Relaxed structures from a DFT study of interstitial V at the 30° Shockley partial in Si (Fd-3m)

They can include metastable forms and reference structures, such as a clean host or a free molecule. Learned potentials proposed many of the starting structures, and made any amorphous part.

The defect in the dipole's cell (Si576V, net moment 5 μB), relaxed in r2SCAN:
577
Lattice="20.5541 -18.8822 0.9265 19.5229 18.8822 -0.7957 0 0 15.3992" pbc="T T T"
Si 11.994 9.029 -0.313
Si 27.566 9.828 -0.268
Si 16.501 5.888 -0.151
Si 25.378 6.681 -0.186
Si 25.36 9.028 -0.191
Si 14.234 9.809 -0.2
Si 14.26 12.177 -0.177
Si 16.552 3.532 -0.086
Si 23.226 3.531 -0.076
Si 23.172 5.885 -0.129
Si 18.726 6.668 -0.124
Si 18.708 9.024 -0.138
Si 20.931 9.808 -0.136
Si 20.94 12.164 -0.105
Si 16.502 12.953 -0.114
Si 23.159 12.952 -0.133
Si 23.194 15.308 -0.065
Si 21.019 2.742 -0.049
Si 16.56 15.312 -0.038
Si 18.802 16.107 -0.016
Si 12.38 -0.41 0.139
Si 18.917 -0.397 0.081
Si 14.552 0.389 0.067
Si 21.123 0.389 0.062
Si 25.749 -2.738 0.247
Si 12.421 -2.777 0.264
Si 28.089 -6.659 0.404
Si 10.288 -6.033 0.433
Si 10.283 -3.725 0.434
Si 30.382 -3.471 0.376
Si 30.332 -5.857 0.504
Si 8.048 -6.723 0.553
Si 5.878 -2.771 0.671
Si 32.627 -2.713 0.827
Si 5.952 -0.39 0.849
Si 3.787 0.411 0.941
Si 39.551 -0.407 1.067
Si 37.361 0.397 1.12
Si 4.064 2.766 1.162
Si 6.332 3.531 1.243
Si 32.822 -0.372 1.278
Si 6.377 5.896 1.319
Si 33.112 3.604 1.431
Si 33.131 5.945 1.477
Si 8.627 6.649 1.519
Si 30.902 2.866 1.646
Si 28.7 6.723 1.603
Si 28.688 9.06 1.628
Si 10.876 9.844 1.584
Si 9.186 -0.623 1.716
Si 10.95 2.694 1.68
Si 13.137 5.879 1.682
Si 26.5 5.916 1.726
Si 15.358 9.03 1.738
Si 24.253 9.803 1.747
Si 24.349 2.746 1.848
Si 13.175 3.516 1.762
Si 26.537 3.566 1.765
Si 19.843 5.881 1.809
Si 15.368 6.668 1.759
Si 22.06 6.666 1.797
Si 22.038 9.018 1.785
Si 17.591 9.81 1.784
Si 17.608 12.169 1.814
Si 24.254 12.151 1.773
Si 19.837 12.954 1.829
Si 28.823 -0.385 1.942
Si 24.494 0.391 1.941
Si 17.68 2.744 1.862
Si 19.897 3.527 1.866
Si 19.888 15.311 1.902
Si 22.113 16.109 1.883
Si 15.597 -0.4 2.041
Si 22.28 -0.395 1.98
Si 11.246 0.368 2.036
Si 17.803 0.392 2.002
Si 17.964 -16.116 2.095
Si 20.189 -15.319 2.077
Si 20.239 -12.962 2.149
Si 20.158 -3.537 2.103
Si 15.723 -2.753 2.126
Si 22.369 -2.749 2.095
Si 15.819 -12.159 2.202
Si 22.469 -12.179 2.167
Si 15.819 -9.809 2.227
Si 22.485 -9.82 2.196
Si 18.035 -9.027 2.191
Si 24.718 -9.042 2.244
Si 18.012 -6.674 2.177
Si 24.706 -6.68 2.22
Si 13.57 -5.904 2.241
Si 20.228 -5.891 2.166
Si 13.525 -3.551 2.19
Si 26.881 -3.542 2.198
Si 29.176 -2.745 2.183
Si 11.388 -9.062 2.346
Si 26.94 -5.896 2.307
Si 9.169 -2.883 2.326
Si 30.886 0.603 2.267
Si 29.202 -9.851 2.404
Si 11.375 -6.724 2.369
Si 31.451 -6.654 2.476
Si 6.942 -5.954 2.498
Si 6.961 -3.616 2.545
Si 33.701 -5.905 2.666
Si 33.741 -3.541 2.748
Si 7.256 0.367 2.697
Si 36.011 -2.773 2.82
Si 2.716 -0.405 2.859
Si 0.525 0.4 2.912
Si 36.288 -0.418 3.038
Si 34.124 0.386 3.13
Si 7.478 2.707 3.151
Si 34.199 2.766 3.306
Si 32.029 6.721 3.421
Si 9.748 3.434 3.536
Si 29.803 3.729 3.537
Si 9.754 5.825 3.478
Si 29.788 6.036 3.539
Si 11.994 9.029 3.535
Si 11.989 6.648 3.579
Si 27.582 9.813 3.582
Si 14.319 2.736 3.728
Si 27.644 2.834 3.697
Si 16.495 5.884 3.7
Si 23.182 5.884 3.719
Si 18.722 6.666 3.726
Si 25.391 6.681 3.666
Si 18.707 9.023 3.71
Si 25.367 9.029 3.661
Si 14.232 9.814 3.651
Si 20.931 9.808 3.714
Si 14.254 12.183 3.678
Si 20.946 12.166 3.742
Si 16.496 12.955 3.742
Si 23.167 12.953 3.715
Si 27.708 0.502 3.846
Si 21.027 2.743 3.799
Si 16.544 3.526 3.766
Si 23.234 3.531 3.771
Si 16.548 15.315 3.82
Si 23.215 15.311 3.779
Si 18.788 16.108 3.84
Si 18.957 -0.395 3.918
Si 25.542 -0.409 3.915
Si 14.44 0.386 3.948
Si 21.161 0.39 3.898
Si 21.275 -16.114 3.996
Si 16.883 -15.314 4.043
Si 23.517 -15.32 4.021
Si 19.051 -2.748 4.025
Si 12.226 -0.428 4.046
Si 16.915 -12.958 4.109
Si 23.575 -12.961 4.095
Si 19.135 -12.174 4.083
Si 19.141 -9.818 4.113
Si 21.364 -9.039 4.117
Si 21.339 -6.685 4.102
Si 16.902 -5.891 4.104
Si 23.567 -5.917 4.132
Si 23.434 -3.568 4.055
Si 16.845 -3.539 4.051
Si 12.414 -2.774 4.122
Si 25.613 -2.794 4.102
Si 25.818 -12.186 4.161
Si 12.509 -9.83 4.242
Si 25.844 -9.819 4.184
Si 14.713 -9.027 4.162
Si 14.692 -6.678 4.154
V 27.948 -2.029 4.153
Si 28.085 -9.04 4.301
Si 28.094 -6.661 4.256
Si 10.244 -5.913 4.291
Si 10.224 -3.552 4.298
Si 30.338 -3.446 4.3
Si 8.045 -6.723 4.405
Si 30.324 -5.831 4.363
Si 5.918 -2.79 4.512
Si 6.131 -0.428 4.635
Si 32.617 -2.722 4.665
Si 3.924 0.393 4.744
Si 30.941 0.63 4.712
Si 32.986 -0.396 5.03
Si 39.491 -0.406 4.957
Si 37.298 0.397 5.022
Si 4.083 2.757 5.002
Si 6.346 3.521 5.076
Si 6.385 5.889 5.16
Si 33.136 3.619 5.252
Si 33.141 5.955 5.323
Si 30.935 2.877 5.372
Si 8.632 6.646 5.364
Si 10.877 9.841 5.432
Si 10.922 2.681 5.545
Si 13.128 5.868 5.534
Si 28.696 6.725 5.504
Si 28.687 9.061 5.503
Si 13.159 3.501 5.616
Si 26.534 3.558 5.642
Si 26.496 5.909 5.591
Si 15.362 6.66 5.609
Si 22.062 6.664 5.644
Si 15.357 9.024 5.585
Si 22.038 9.017 5.634
Si 17.59 9.805 5.632
Si 24.252 9.8 5.597
Si 24.249 12.148 5.628
Si 29.031 -0.322 5.745
Si 17.685 2.745 5.708
Si 24.343 2.742 5.703
Si 19.901 3.528 5.713
Si 19.846 5.882 5.656
Si 17.612 12.165 5.66
Si 19.842 12.953 5.675
Si 19.896 15.31 5.743
Si 22.123 16.109 5.722
Si 15.632 -0.4 5.846
Si 17.828 0.393 5.824
Si 24.455 0.385 5.83
Si 20.181 -15.317 5.935
Si 22.252 -0.4 5.852
Si 17.953 -16.115 5.954
Si 20.235 -12.96 6.003
Si 15.827 -12.152 6.048
Si 22.465 -12.172 6.02
Si 22.487 -9.813 6.047
Si 18.038 -9.024 6.043
Si 18.011 -6.672 6.033
Si 20.228 -5.891 6.023
Si 13.532 -3.555 6.04
Si 20.16 -3.537 5.968
Si 15.729 -2.754 5.969
Si 22.372 -2.751 5.984
Si 11.089 0.349 5.986
Si 15.822 -9.804 6.078
Si 24.721 -9.031 6.096
Si 24.718 -6.666 6.074
Si 13.575 -5.907 6.084
Si 26.928 -3.521 6.078
Si 11.387 -9.066 6.172
Si 11.378 -6.729 6.17
Si 26.959 -5.881 6.15
Si 29.203 -9.853 6.253
Si 31.448 -6.659 6.323
Si 9.143 -2.872 6.304
Si 29.216 -2.697 6.252
Si 6.936 -5.957 6.353
Si 6.943 -3.62 6.423
Si 33.693 -5.896 6.523
Si 33.73 -3.527 6.604
Si 7.091 0.395 6.65
Si 35.994 -2.764 6.678
Si 2.777 -0.404 6.655
Si 0.584 0.4 6.721
Si 36.152 -0.4 6.934
Si 9.141 -0.62 6.96
Si 33.945 0.423 7.045
Si 7.448 2.725 7.021
Si 34.158 2.785 7.165
Si 9.746 5.83 7.332
Si 32.03 6.719 7.27
Si 9.733 3.442 7.392
Si 29.85 3.549 7.378
Si 29.83 5.909 7.384
Si 11.986 6.648 7.43
Si 11.995 9.027 7.384
Si 27.566 9.827 7.433
Si 16.501 5.888 7.548
Si 25.381 6.675 7.522
Si 25.361 9.023 7.513
Si 14.234 9.81 7.498
Si 14.261 12.178 7.521
Si 27.842 0.427 7.649
Si 14.332 2.736 7.573
Si 27.659 2.772 7.552
Si 16.551 3.532 7.613
Si 23.228 3.528 7.623
Si 23.173 5.881 7.571
Si 18.726 6.668 7.575
Si 18.708 9.024 7.561
Si 20.931 9.807 7.564
Si 20.94 12.164 7.593
Si 16.503 12.953 7.585
Si 23.159 12.951 7.566
Si 23.194 15.307 7.633
Si 25.636 -0.396 7.731
Si 21.019 2.74 7.651
Si 16.562 15.313 7.658
Si 18.803 16.107 7.682
Si 21.289 -16.114 7.838
Si 12.379 -0.41 7.839
Si 18.917 -0.397 7.78
Si 14.552 0.389 7.766
Si 21.123 0.387 7.758
Si 16.861 -15.316 7.898
Si 23.529 -15.323 7.861
Si 23.581 -12.963 7.938
Si 19.131 -12.173 7.936
Si 16.835 -3.537 7.905
Si 23.535 -3.535 7.91
Si 19.041 -2.75 7.881
Si 25.762 -2.742 7.949
Si 16.908 -12.958 7.961
Si 25.823 -12.193 8.005
Si 19.145 -9.815 7.963
Si 25.845 -9.824 8.031
Si 14.707 -9.032 8.014
Si 21.37 -9.031 7.968
Si 14.681 -6.682 8.007
Si 21.355 -6.674 7.952
Si 16.891 -5.891 7.956
Si 23.581 -5.893 7.981
Si 12.421 -2.778 7.964
Si 12.493 -9.817 8.093
Si 28.092 -6.665 8.108
Si 10.288 -6.034 8.133
Si 10.283 -3.725 8.134
Si 28.085 -9.044 8.151
Si 30.333 -5.865 8.222
Si 30.367 -3.485 8.195
Si 8.047 -6.724 8.253
Si 5.877 -2.772 8.369
Si 32.623 -2.72 8.544
Si 5.952 -0.391 8.547
Si 3.787 0.411 8.639
Si 39.552 -0.407 8.766
Si 37.361 0.398 8.819
Si 4.064 2.765 8.862
Si 6.332 3.531 8.943
Si 32.822 -0.376 8.983
Si 6.377 5.895 9.019
Si 33.114 3.609 9.131
Si 33.133 5.948 9.177
Si 8.627 6.646 9.219
Si 30.906 2.874 9.348
Si 28.7 6.72 9.306
Si 28.687 9.058 9.329
Si 10.881 9.828 9.287
Si 9.185 -0.623 9.415
Si 10.95 2.694 9.38
Si 13.138 5.877 9.38
Si 26.504 5.9 9.434
Si 15.359 9.029 9.436
Si 24.253 9.803 9.447
Si 24.351 2.744 9.548
Si 13.175 3.515 9.461
Si 26.548 3.547 9.484
Si 19.843 5.881 9.509
Si 15.368 6.667 9.457
Si 22.06 6.664 9.497
Si 22.038 9.018 9.485
Si 17.591 9.809 9.482
Si 17.609 12.169 9.512
Si 24.253 12.151 9.473
Si 19.838 12.954 9.528
Si 28.833 -0.383 9.647
Si 24.48 0.39 9.639
Si 17.68 2.744 9.561
Si 19.898 3.526 9.565
Si 19.89 15.311 9.599
Si 22.114 16.109 9.581
Si 15.597 -0.399 9.74
Si 22.275 -0.4 9.676
Si 11.246 0.368 9.736
Si 17.803 0.392 9.702
Si 17.964 -16.115 9.794
Si 20.189 -15.318 9.777
Si 20.239 -12.961 9.849
Si 20.178 -3.535 9.81
Si 15.721 -2.753 9.828
Si 22.397 -2.753 9.814
Si 15.821 -12.156 9.902
Si 22.469 -12.177 9.866
Si 15.821 -9.807 9.927
Si 22.487 -9.818 9.896
Si 18.037 -9.025 9.891
Si 24.719 -9.04 9.944
Si 18.015 -6.672 9.878
Si 24.71 -6.678 9.922
Si 13.569 -5.904 9.941
Si 20.232 -5.889 9.868
Si 13.524 -3.551 9.891
Si 26.906 -3.53 9.917
Si 11.387 -9.063 10.046
Si 26.942 -5.892 10.003
Si 9.168 -2.883 10.026
Si 29.128 -2.709 10.007
Si 30.891 0.614 9.961
Si 29.203 -9.855 10.105
Si 11.374 -6.726 10.069
Si 31.462 -6.676 10.177
Si 6.942 -5.955 10.198
Si 6.96 -3.616 10.244
Si 33.707 -5.91 10.367
Si 33.762 -3.545 10.447
Si 7.256 0.366 10.396
Si 36.025 -2.774 10.522
Si 2.717 -0.404 10.558
Si 0.526 0.4 10.611
Si 36.291 -0.418 10.738
Si 34.127 0.383 10.83
Si 7.477 2.707 10.85
Si 34.199 2.765 11.006
Si 32.027 6.718 11.121
Si 9.748 3.432 11.236
Si 29.792 3.717 11.24
Si 9.754 5.823 11.178
Si 29.787 6.026 11.24
Si 11.998 9.019 11.236
Si 11.991 6.641 11.28
Si 27.581 9.812 11.282
Si 14.318 2.736 11.428
Si 27.654 2.769 11.409
Si 16.495 5.884 11.399
Si 23.182 5.884 11.419
Si 18.721 6.666 11.425
Si 25.392 6.678 11.366
Si 18.707 9.023 11.41
Si 25.367 9.028 11.361
Si 14.235 9.81 11.352
Si 20.93 9.808 11.413
Si 14.26 12.179 11.378
Si 20.946 12.166 11.441
Si 16.501 12.953 11.442
Si 23.167 12.955 11.414
Si 27.7 0.401 11.543
Si 21.027 2.742 11.498
Si 16.544 3.526 11.465
Si 23.235 3.53 11.47
Si 16.56 15.313 11.519
Si 23.215 15.312 11.478
Si 18.796 16.107 11.54
Si 18.956 -0.395 11.617
Si 25.527 -0.4 11.612
Si 14.44 0.387 11.648
Si 21.161 0.389 11.597
Si 21.275 -16.114 11.695
Si 16.883 -15.313 11.743
Si 23.518 -15.32 11.72
Si 16.847 -3.539 11.75
Si 19.055 -2.749 11.723
Si 12.226 -0.428 11.746
Si 16.917 -12.957 11.809
Si 23.575 -12.961 11.795
Si 19.137 -12.171 11.783
Si 19.145 -9.815 11.812
Si 21.369 -9.033 11.817
Si 21.35 -6.676 11.802
Si 16.902 -5.891 11.803
Si 23.576 -5.898 11.83
Si 23.525 -3.542 11.762
Si 12.412 -2.774 11.821
Si 25.746 -2.748 11.804
Si 25.818 -12.187 11.861
Si 12.508 -9.833 11.942
Si 25.844 -9.819 11.883
Si 14.713 -9.028 11.862
Si 14.692 -6.679 11.854
Si 28.085 -9.041 12.001
Si 28.095 -6.662 11.954
Si 10.243 -5.913 11.99
Si 10.222 -3.553 11.998
Si 30.353 -3.458 11.982
Si 8.045 -6.724 12.105
Si 30.335 -5.847 12.054
Si 5.918 -2.79 12.212
Si 6.132 -0.428 12.335
Si 32.636 -2.735 12.36
Si 3.924 0.393 12.444
Si 30.937 0.612 12.417
Si 32.988 -0.404 12.727
Si 39.494 -0.406 12.656
Si 37.301 0.397 12.721
Si 4.083 2.757 12.701
Si 6.346 3.52 12.776
Si 6.386 5.888 12.86
Si 33.134 3.614 12.952
Si 33.14 5.951 13.022
Si 30.934 2.865 13.07
Si 8.632 6.645 13.064
Si 10.879 9.833 13.13
Si 10.923 2.681 13.245
Si 13.129 5.866 13.236
Si 28.696 6.723 13.203
Si 28.687 9.06 13.202
Si 13.159 3.5 13.317
Si 26.54 3.551 13.331
Si 26.498 5.903 13.288
Si 15.362 6.659 13.309
Si 22.061 6.665 13.342
Si 15.358 9.022 13.287
Si 22.037 9.018 13.333
Si 17.591 9.804 13.333
Si 24.251 9.803 13.294
Si 24.248 12.15 13.326
Si 28.991 -0.352 13.399
Si 17.685 2.745 13.407
Si 24.344 2.747 13.405
Si 19.9 3.528 13.412
Si 19.845 5.883 13.355
Si 17.613 12.164 13.361
Si 19.843 12.953 13.376
Si 19.898 15.31 13.445
Si 22.124 16.109 13.424
Si 15.633 -0.4 13.545
Si 17.829 0.393 13.523
Si 24.443 0.394 13.529
Si 20.182 -15.317 13.634
Si 22.247 -0.401 13.554
Si 17.954 -16.115 13.653
Si 20.235 -12.96 13.702
Si 15.826 -12.154 13.748
Si 22.465 -12.173 13.719
Si 22.486 -9.813 13.746
Si 18.038 -9.025 13.742
Si 18.012 -6.672 13.731
Si 20.229 -5.891 13.72
Si 13.53 -3.555 13.737
Si 20.171 -3.536 13.661
Si 15.726 -2.754 13.665
Si 22.387 -2.754 13.666
Si 11.09 0.349 13.686
Si 15.822 -9.805 13.778
Si 24.721 -9.034 13.795
Si 24.715 -6.67 13.77
Si 13.574 -5.908 13.783
Si 26.95 -5.88 13.848
Si 26.917 -3.513 13.764
Si 29.153 -2.688 13.817
Si 11.387 -9.067 13.871
Si 11.378 -6.73 13.87
Si 29.203 -9.854 13.952
Si 31.454 -6.669 14.015
Si 9.142 -2.872 14.004
Si 6.935 -5.957 14.052
Si 6.942 -3.62 14.123
Si 33.697 -5.901 14.221
Si 33.747 -3.533 14.298
Si 36.005 -2.765 14.375
Si 2.778 -0.403 14.356
Si 0.585 0.4 14.421
Si 7.091 0.396 14.35
Si 36.156 -0.401 14.632
Si 9.141 -0.62 14.66
Si 33.948 0.42 14.74
Si 7.448 2.725 14.721
Si 34.159 2.783 14.863
Si 9.746 5.83 15.032
Si 32.029 6.717 14.969
Si 9.733 3.442 15.093
Si 29.85 3.546 15.074
Si 29.831 5.907 15.083
Si 11.985 6.649 15.131
Si 27.658 2.772 15.248
Si 27.841 0.426 15.338
Si 14.332 2.735 15.274
Si 25.633 -0.39 15.426
Si 21.289 -16.114 15.538
Si 16.862 -15.317 15.597
Si 23.53 -15.322 15.561
Si 23.581 -12.963 15.638
Si 19.13 -12.174 15.635
Si 16.832 -3.537 15.599
Si 23.526 -3.537 15.606
Si 19.038 -2.75 15.57
Si 16.908 -12.959 15.661
Si 25.824 -12.193 15.705
Si 19.144 -9.816 15.662
Si 25.846 -9.823 15.73
Si 14.706 -9.032 15.712
Si 21.369 -9.032 15.668
Si 14.68 -6.683 15.706
Si 21.353 -6.675 15.65
Si 16.891 -5.891 15.654
Si 23.579 -5.894 15.678
Si 12.493 -9.818 15.792
Si 28.085 -9.041 15.849
